DFT results

PBE run on ordered Hf0.5Ti0.5O2 (space group #11), V_Ti[0], 24-atom cell, from the pure elements (remark: doubtful: it includes the strain energy of another functional's geometry) finished: E_form = 14.02 eV
PBE run on MgZnSn2O6 (space group R3), neutral Sn vacancy (site 2 of 2), 40-atom cell, from the pure elements finished: E_form = 9.55 eV
LDA run on Ag2Cu2Al (space group I4mm), neutral Cu vacancy (8-fold site), 25-atom cell, from the pure elements (remark: doubtful: it includes the strain energy of another functional's geometry) finished: E_form = 0.67 eV
r²SCAN run on ThOS (space group #129), V_O[0], 24-atom cell, from the pure elements finished: E_form = 6.34 eV
PET-OMAD-S (machine-learned potential) run on PtTe (space group R-3m), neutral Te vacancy, 28-atom cell, Pt-rich (remark: doubtful: it includes the strain energy of another functional's geometry) finished: E_form = 1.96 eV
LDA run on Sn4Si3GeO16 (space group Imm2), neutral O vacancy (site 6 of 8), 24-atom cell, from the pure elements (remark: doubtful: it includes the strain energy of another functional's geometry) finished: E_form = 4.70 eV
PET-OMat-S+D3(BJ) (machine-learned potential) run on ordered In0.4Ga0.2Al0.4P (space group #119), V_P[0] (next to 4 Al), 30-atom cell, from the pure elements finished: E_form = 3.97 eV
MACE-MPA-0 (machine-learned potential) run on ordered Ga0.5Al0.5N (space group #156), N_i[0], 48-atom cell, from the pure elements finished: E_form = 3.71 eV